DFT (r2SCAN) run on CrInS₂ (space group P6₃/mmc, no. 194) finished: formation energy = -0.78 eV/atom
DFT (r2SCAN) run on CdIrFe₃ (space group Cmcm, no. 63) finished: formation energy = -0.10 eV/atom
hybrid DFT (HSE06) run on CuLa₄O₇ (space group C2/m, no. 12) finished: formation energy = -3.05 eV/atom
DFT (r2SCAN) run on ScKO₂ (space group I4̄2d, no. 122) finished: formation energy = -2.92 eV/atom
DFT (r2SCAN) run on TcRu3 (space group Pmma) finished: formation energy = -0.04 eV/atom
DFT (r2SCAN) run on SrYPd2Bi3 (space group P21/m) finished: formation energy = -0.80 eV/atom
DFT (r2SCAN) run on GaAuBaSe₃ (space group C2/m, no. 12) finished: formation energy = -1.13 eV/atom
r2SCAN+rVV10 run on Sc2ZrO5 (space group P1), no spin finished: formation energy = -3.78 eV/atom
DFT (r2SCAN) run on Sc2Co3Ru (space group R-3m), no spin finished: formation energy = -0.19 eV/atom
r2SCAN+rVV10 run on CsCuS (space group Cmcm) finished: formation energy = -0.89 eV/atom
r2SCAN+rVV10 run on MoNb₂Te₄ (space group P6₃/m, no. 176) finished: formation energy = -0.44 eV/atom
DFT (r2SCAN) run on orthorhombic CoSe2 (space group Pnnm) finished: formation energy = -0.34 eV/atom [experiment: CoSe2 (phase not stated): formation enthalpy -105.5 kJ/mol (298 K)]
DFT (r2SCAN) run on BaPF (space group P21/m) finished: formation energy = -2.49 eV/atom
DFT (r2SCAN) run on BaIn2ZrSe6 (space group C2/m) finished: formation energy = -1.24 eV/atom
r2SCAN+rVV10 run on BeRb₂C₁₇ (space group P6̄2m, no. 189) finished: formation energy = 0.09 eV/atom
DFT (r2SCAN) run on Cr₃V₃₃B₁₆As₆ (space group I4, no. 79) finished: formation energy = -0.75 eV/atom
DFT (r2SCAN) run on Pd₆Si (space group Cmcm, no. 63) finished: formation energy = -0.31 eV/atom
DFT (r2SCAN) run on ZrSrBaO₄ (space group C2/m, no. 12) finished: formation energy = -3.39 eV/atom
r2SCAN+rVV10 run on NiBi₂SiS₆ (space group P1̄, no. 2) finished: formation energy = -0.46 eV/atom
DFT (r2SCAN) run on TcLaNa₁₃KSi₄O₂₀ (space group P1, no. 1) finished: formation energy = -2.32 eV/atom
DFT (r2SCAN) run on WAlSr₃N₅ (space group C2/c, no. 15) finished: formation energy = -1.23 eV/atom
DFT-PBEsol run on Ta₂HfN₄H₂ (space group R3̄m, no. 166) finished: formation energy = -1.15 eV/atom
DFT (r2SCAN) run on NiAs-type CrSe finished: formation energy = -0.69 eV/atom
r2SCAN+U run on GaCo₂F₇ (space group P1̄, no. 2) finished: formation energy = -2.57 eV/atom
optB86b-vdW run on Cu₃Te₄Cl₄ (space group Cmce, no. 64) finished: formation energy = -0.39 eV/atom
r2SCAN+U+rVV10 run on CoCu₂SbO₅ (space group Cm, no. 8) finished: formation energy = -1.15 eV/atom
DFT (r2SCAN) run on CdTiRbAs₂ (space group I4̄m2, no. 119) finished: formation energy = -0.62 eV/atom
r2SCAN+rVV10 run on ZrNO4 (space group C2/m) finished: formation energy = -1.76 eV/atom
r2SCAN+U run on orthorhombic CrYO₃ finished: formation energy = -3.23 eV/atom
r2SCAN+rVV10 run on V₂PtTe₃ (space group R3̄c, no. 167) finished: formation energy = -0.41 eV/atom
r2SCAN+rVV10 run on IrZrPtS₅ (space group P3m1, no. 156) finished: formation energy = -0.87 eV/atom
r2SCAN+U+rVV10 run on TiSO₄ (space group P1, no. 1) finished: formation energy = -2.22 eV/atom